Calculations on the reaction [CH3O3S]* + Ru(EtCp)2 → EtCp* + [CH3O3S]Ru(EtCp) (Ru(EtCp)2 = bis(ethylcyclopentadienyl)ruthenium) at a full inhibitor layer of methanesulfonic acid (bound by MeSO3H + NH2* → CH3SO3* + NH3; 3.4 per nm²), less one molecule per cell, on NH2/NH-terminated amorphous Si3N4 (4.3 NH2/nm², 4.3 NH/nm²) (simulation cell cross-section 1.16 nm²) with rev-vdW-DF2//r2SCAN+rVV10 (remark: not checked against measurements; from a constrained structure, not a true saddle; its edge-sharing tetrahedra may be unusually reactive; one patch of a glass that a learned potential made; the slab has a lower form) yield an energy of the transition state with respect to the separated reactants of 4.46 eV and an ETS − EIS, with the adsorbed state as initial state (IS) of 5.24 eV.
Calculations on the reaction [C5H8O2]H* + RuO4 → [C5H8O2]ORuO2(OH)* at a full inhibitor layer of pivalic acid (bound by tBuCOOH → C5H9O2* + ½ H2; 3.9 per nm²) on bare TiN(100) (1.78 nm² cell) with r2SCAN+rVV10 (remark: not checked against measurements; an unconfirmed saddle; the reference layer relaxed to a lower form) yield an energy of the transition state with respect to the separated reactants of 0.43 eV.
Calculations on the reaction Hf(NO3)4 → Hf(NO3)4* (between the inhibitors) at a full inhibitor layer of acetylacetone (enol) (bound by Hacac → C5H7O2* + ½ H2; 2.5 per nm²) on clean ruthenium (0001) surface (simulation cell cross-section 1.57 nm²) with rev-vdW-DF2//r2SCAN+rVV10 (remark: not checked against measurements; the inhibitors move aside, over an unknown barrier; the top may be a constrained point on the way into the layer) yield an energy of the transition state with respect to the separated reactants of -0.07 eV.
Calculations on the reaction Si-N + H2O → Si-OH + H-N of one molecule with one Si-N bond in Si52N56H16 model of Si-rich a-SiN:H with 13% hydrogen content (attack at Si bearing 1 H and 3 N, one 1.75 Å bond chosen as representative, leaving N attached to 3 Si with its other bonds 108° and 125° from it) with r2SCAN on r2SCAN+rVV10 geometries (remark: barely checked against measurements; the glass is a bond-switching model; probably about 0.2 eV too low, to judge by coupled cluster on molecules; the attacked bond doesn't fully break) yield a reaction barrier measured from the free molecule and the empty glass of 1.49 eV.